Computed values

## tetragonal Ta4CuGa [#97], neutral tantalum monovacancy (V_Ta), 24-atom supercell, referenced to the pure elements
r2SCAN+SOC results
remark: doubtful: it includes the strain energy of another functional's geometry
defect formation enthalpy ΔH_f: 3.79 eV

## rhombohedral Cd5Zn2S6Se [#160], neutral zinc monovacancy (V_Zn) (next to 1 S and 3 Se), periodic cell with 42 atoms
LDA results
remark: doubtful: the moment doesn't fit the electron count, so bands are partly filled on this k-mesh
M_tot per cell: 0.971 μB
largest atomic spin magnetic moment: 0.190 μB

## rhombohedral Ni3GaC [#166]
r²SCAN results
a-axis lattice constant: 5.297 Å
cell parameter along the c axis: 6.485 Å
mass density: 8.149 g/cm³
mean NN distance: 2.028 Å
C–neighbour distance averaged over the 6 closest atoms: 1.873 Å

## Ba2HfOS3 [Immm]
GGA-PBEsol results
volume per atom: 23.5 Å^3/atom

## PdSnSe3, substitutional bismuth on the selenium site (Bi_Se) (next to 3 Pd) in a sheet, 1 in every 12 substituted
TM results
remark: doubtful
electron work function: 5.32 eV

## orthorhombic CdTe (cadmium(II) telluride) [#62], (001) slab, thickness t = 11.5 Å
GGA-PBEsol results
conduction band minimum below the vacuum level: 4.08 eV
expt.: CdTe (zinc blende, F-43m): electron affinity = 4.3 eV

## tetragonal BaLa2Zn3 [#123], (110) slab, thickness t = 10.7 Å
PET-MAD-S 1.6 (machine-learned potential) results
γ_surf: 0.66 J/m^2

## NiAgZn4 [C2/m], (100) surface, 17.2 Å film
r²SCAN results
mean NN distance: 2.512 Å
film thickness measured between the outermost atomic centers: 15.56 Å
closest atom–atom distance: 2.428 Å

## orthorhombic TiPtSi2 [#31], (100) slab, thickness t = 8.0 Å
HSE results
average DOS within approximately ±0.2 eV of the Fermi level: 0.306 states/eV per atom

## rhombohedral Ba4N2HBr [#166], neutral barium monovacancy (V_Ba) (6-fold site), periodic cell with 32 atoms
GGA-PBEsol results
theoretical largest spacing between adjacent energy levels near the Fermi level: 1.071 eV
theoretical energy separation between the highest filled and lowest empty states: 0.000 eV

## orthorhombic HfTi2N2 [#71]
GGA-PBEsol results
lowest ω_opt(Γ) (< 0 if imaginary): 158.7 cm⁻¹

## monoclinic ScO2 (scandium dioxide) [#12], (010) slab, thickness t = 5.0 Å
GGA-PBEsol results
conduction band minimum below the vacuum level: 1.93 eV